Crystal; Case; Theory; Remark; Reduction of the lattice thermal conductivity at 300 K [%]; Added thermal resistivity at 300 K [m K/kW]
4H-SiC; substitutional Cr on the C site, 4H structure, Cr relaxed from the quasi-cubic C site to an interstitial-like position next to the vacancy, defect charge +1, 3 unpaired spins, no electron-phonon scattering, defect density 1e20 cm^-3, orientationally averaged; r2SCAN + T-matrix and Boltzmann transport; "this method missed its lab check on dopants that give free carriers; the defect's scattering is probably a little low; leaves out scattering by the defect's spin or reorientation"; 64; 4.2